Calculated properties

PbSi3C3Sn (space group R3m); r²SCAN+rVV10; DOS near EF (about ±0.2 eV): 0.188 states/eV per atom
CuSeS (space group Pca21), (100) slab, film 6.0 angstroms in thickness; WC; DOS near EF (about ±0.2 eV): 0.892 states/eV per atom